First-principles data

With transition-state theory on rev-vdW-DF2//r2SCAN+rVV10 (no better than guessing on published processes), we obtain for the initial uptake of tricarbonyl(trimethylenemethane)ruthenium with no inhibitor on bare Ru(0001) versus dried amorphous SiO2, with strained, exposed Si and 1.4 free OH per nm² (precursor at 10 Pa) (remark: this method missed its lab check on sticking probabilities; first steps on ideal surfaces, not a film's selectivity; one patch of a glass that a learned potential made; the limits are for a further step that takes 1 s or no time; the slab has a lower form; this approach missed its lab check on selectivity; uptake on Ru(0001) may be too high; uptake on dried SiO2 is rough) a lower limit of log10 of the uptake rate on Ru(0001) over that on dried SiO2 (150 °C) of 9.0, a lower limit of log10 of the uptake rate on Ru(0001) over that on dried SiO2 (250 °C) of 8.2, a lower limit of log10 of the uptake rate on Ru(0001) over that on dried SiO2 (350 °C) of 7.7, a upper limit of log10 of the uptake rate on Ru(0001) over that on dried SiO2 (150 °C) of 10.6, a upper limit of log10 of the uptake rate on Ru(0001) over that on dried SiO2 (250 °C) of 12.0 and a upper limit of log10 of the uptake rate on Ru(0001) over that on dried SiO2 (350 °C) of 12.9.